## ThCsSbTe (R3m, rhombohedral)
r2SCAN+rVV10 results
B_0: 31 GPa

## Ta5CuBiAg5Cs12Te24 (F222, orthorhombic), (021) surface plane
r2SCAN+rVV10 results
surface energy γ: 0.23 J m⁻²

## Fe3Ni (P4/mmm)
r2SCAN meta-GGA results
formation enthalpy: -0.04 eV per atom

## Sn3CaNaGeAs4 (Pm, monoclinic)
r2SCAN+rVV10 results
formation enthalpy: -0.45 eV per atom

## SnSr4Se2S3 (Imm2, orthorhombic)
HSE06 hybrid DFT results
computed band gap: 1.33 eV

## Sc3Zr6C8 (P-31m)
r2SCAN meta-GGA results
B_0: 171 GPa

## Ca3Lu4O9 (C2/m), (201) surface
r2SCAN meta-GGA results
surface energy γ: 1.42 J m⁻²

## MgPH (C2, monoclinic), magnesium-site sodium
the study of a defect (r2SCAN, against HSE06's band edges, with one trapped carrier's self-interaction removed) results
ΔE_f of the defect at midgap under optimal growth conditions for its formation: 0.40 eV